When Na$_3$Pm$_2$BiSe$_6$ (C2/m) is calculated with r2SCAN+rVV10, the electron mass (at 14° from the normal to the ab plane) is 0.65 m_e, the electron mass (along b) is 0.79 m_e and the electron mass (at 14° from a) is 0.80 m_e.
When RbTlUBr$_6$ (P$\bar{3}$1c) is calculated with r2SCAN+U, the mean Bader basin volume (Rb) is 30.6 Å³, the mean Bader basin volume (Tl) is 34.2 Å³, the mean Bader basin volume (U) is 20.3 Å³ and the mean Bader basin volume (Br) is 43.6 Å³.
When La$_8$PtSn$_2$ (C2/m) is calculated with r2SCAN meta-GGA, the field gradient Vzz (Sn) is 7.23 ×10²¹ V/m² and the field gradient's asymmetry (Sn) is 0.59.
When SrPd(PO4)2 (C2/c) is calculated with r2SCAN meta-GGA, the bulk over shear modulus is 1.77, the longitudinal sound speed is 5.80 km/s, the transverse sound speed is 3.29 km/s, the mean sound speed is 3.66 km/s, the Debye temperature is 467 K and the minimum lattice thermal conductivity is 1.3 W/(m K).
We ran r2SCAN meta-GGA on Lu3Pt (Pnma) and found that its net magnetic moment is 0.1 μB per atom.
We ran r2SCAN meta-GGA on Ca$_2$PdZn$_6$ (P$\bar{3}$m1) and found that its interband ε2 (0.5 eV) is 113, its interband ε2 (0.75 eV) is 61, its interband ε2 (1 eV) is 43, its interband ε2 (1.25 eV) is 37, its interband ε2 (1.5 eV) is 33 and its interband ε2 (2 eV) is 15.
We ran r2SCAN+U on BaSr$_7$Mn$_3$Ti$_5$O$_{24}$ (Cm) and found that its elastic constant (C46) is -1.2 GPa.
We ran r2SCAN meta-GGA on EuIr$_2$GeSi (I4mm) and found that its volume is 18 Å³ per atom.